DFT results

## one Cd atom on free-standing graphene with a single C vacancy
RPBE on r2SCAN+rVV10 geometries results
remark: not checked against measurements
energy barrier for passing through the monolayer from the landing site: 4.61 eV

## Au adatom on free-standing 1H-WSe2 monolayer with a W monovacancy
r2SCAN+rVV10 results
remark: not checked against measurements; from below, a trap on the path costs more to leave; leaving the opening costs more
ΔE‡ for downward passage through the sheet, relative to the landing site on the upper face: 0.01 eV
through-sheet diffusion barrier from below, starting at the landing site: 0.01 eV

## one Mg adatom on unsupported graphene with a divacancy whose 4 edge carbons are replaced in alternation by N and O
r2SCAN+rVV10 results
remark: not checked against measurements; the atom falls into the opening, which then holds it; leaving the opening costs more
energy barrier for passing through the monolayer from the landing site: 0.00 eV

## one Al atom on free-standing graphene with a single C vacancy, at 6% biaxial tension
r2SCAN+rVV10 results
remark: not checked against measurements; the atom falls into the opening, which then holds it; leaving the opening costs more
energy barrier for passing through the monolayer from the landing site: 0.00 eV